DFT results

- V2Fe3Si (P63/mmc): PBEsol+DMFT largest long-lived d-shell local moment in the paramagnetic state 0.882 Bohr magnetons, instantaneous d-shell moment (maximum over sites) 1.967 Bohr magnetons, m*/m_band 2.096
- Y₆MnSn₂, (101̄0)-cut slab, approximately 14 Å thick, indexed in the unit cell of the ordered structure: DFT (PBEsol) magnetic moment per atom 0.00 Bohr magnetons per atom
- Sr₂TiSnO₆ (Fm3̄m, #225): AM05 Voigt–Reuss–Hill shear modulus 103.8 GPa, VRH Young's modulus 257.9 GPa, Poisson's ratio (Voigt–Reuss–Hill average) 0.242, polycrystalline longitudinal sound velocity 7.326 km s⁻¹, transverse acoustic velocity v_T in polycrystalline form 4.271 km s⁻¹, Debye temperature from elastic wave velocities 603.3 K
- La₂RuCo₃ (P6₃/mmc, #194): PET-OMat-S (machine-learned potential) elastic constant C44 14.34 GPa, Poisson's ratio (Voigt–Reuss–Hill average) 0.433, polycrystalline longitudinal sound velocity 3.449 km s⁻¹, transverse acoustic velocity v_T in polycrystalline form 1.186 km s⁻¹, Debye temperature from elastic wave velocities 156.2 K